Simulation summary

Within rev-vdW-DF2, IrH(PF3)3 adsorbate on IrSi(011) with Si termination, indexed with axes b < a < c (remark: this method missed its lab check) is found to have a formation energy w.r.t. Ir(s) + HF(g) + PH3(g) + H2(g) of -7.72 eV.
The etch reaction NiCl2(s) + 2 CO(g) → NiCl2(CO)2(g) of NiCl2(s) (space group R-3m) was studied in RPBE//r2SCAN+rVV10 (remark: only r2SCAN+rVV10 has a lab check's verdict), where its total reaction energy per atom removed equals -0.77 eV.
Within r2SCAN+rVV10, dual cation-doped m-Hf0.5Zr0.5O2 (P21/c) with Al on 12.5% and Si on 6.25% of cation sites and charge-compensating vacancies on 3.12% of O sites (unstressed, disorder represented by a single Hf13Zr13Al4Si2O62 quasirandom cell) (remark: not checked against measurements) is found to have a tr(ε∞)/3 of 4.37.
the formation of Al(CH3CH(CH2)CH3)3I* and TiI3* from Al(CH3CH(CH2)CH3)3* and TiI4* on the Al termination of γ-TiAl(110) was studied in RPBE//rev-vdW-DF2 (remark: this method puts whole depositions too far uphill; may include the slab's own magnetism; an adsorbed state has a lower form, perhaps behind a barrier), where its ΔE of reaction with adsorbates at infinite separation equals -1.39 eV.
Within binary-encounter-Bethe (BEB) theory on Hartree-Fock orbitals with an ωB97M-V threshold, gaseous HfCl4(OMe2) (name: tetrachloro(dimethyl ether)hafnium) (remark: not checked against measurements; Hartree-Fock's electronic state may differ from DFT's) is found to have an electron-impact TICS at 100 eV of 21.7 Å², an electron-impact TICS at 200 eV of 17.2 Å², an electron-impact TICS at 500 eV of 10.1 Å² and an electron-impact TICS at 1000 eV of 6.11 Å².
Within RPBE//rev-vdW-DF2, H2O on O-precovered Ru(0001) (11.8 O/nm²) (surface cell area 1.02 nm²) (remark: the same calculation in rev-vdW-DF2 missed its lab check on clean surfaces; the layer rearranges into a higher form than its reference, and a lower one may exist) is found to have a ΔE_ads (negative for stable adsorption) of -0.62 eV and an E_ads − E_ads(clean surface), positive if weaker of -0.45 eV.
An O atom (bonded to 1 Si at 1.62 Å and 1 Hf at 2.02 Å with an angle of 164°; at the interface) in a stack of orthorhombic HfO2(100) on amorphous SiO2 was studied in HSE06 ΔSCF (remark: atoms' shifts narrowly missed their lab check; one small model of the interface), where its ΔBE(O 1s) vs. the o-HfO2 interior mean equals 0.34 eV.
interstitial H near the interfaces of Hf0.5Zr0.5O2 on an interfacial SiO2 layer on Si(001) (1.4 Å into the amorphous Hf0.5Zr0.5O2 from interface 3, the second interface of SiO2 with Hf0.5Zr0.5O2, bonded to 1 O at charge +1, bonded to 1 Hf + 1 Zr at charge -1, Fermi level at the VBM of Si, against H2 molecules) was studied in r²SCAN (remark: one site in one model; not checked against measurements), where its formation energy of the defect with charge q = +1 equals 0.00 eV.